{"compound": "clean Ge(100)-p(2×2) surface with asymmetric dimers", "system": "surface Ge atom (bonded to 3 Ge, and to Al of the adsorbate; 0.2 Å below the adsorbate-free surface's top heavy atom) beside the adsorbed product of the step AlMe2(OiPr) → AlMe(OiPr)* + Me*, at a coverage of 0.78/nm²", "method": "r²SCAN ΔSCF on r²SCAN+rVV10 geometries", "remark": "its lab check passed, but had no case like this; a 3p hole stands in for the 3d one; the product may have lower forms", "EB(Ge 3d5/2) (adsorbate-free surface E_vac = 0, calibrated to one experimental line) [eV]": 33.67, "Ge 3d5/2 core-level shift with respect to the substrate line [eV]": -0.13, "initial-state term of ΔEB(Ge 3d5/2) relative to the substrate line [eV]": -0.14, "relaxation contribution to the Ge 3d5/2 chemical shift with respect to the substrate peak [eV]": 0.01}